WC predicts that antiperovskite ZnCo3N has a near-Fermi-level density of states (DOS, window half-width ≈ 0.2 eV) of 1.002 states/eV per atom, a spin polarization near EF of -42.61 % and a largest local spin magnetic moment μ_spin of 0.962 μB.
DFT-PBE predicts that manganese aluminum gallium carbide (Mn6AlGaC2) in Fm-3m (uniaxially strained by -0.8% along [111]) (remark: doubtful) has a near-Fermi-level density of states (DOS, window half-width ≈ 0.2 eV) of 0.710 states/eV per atom.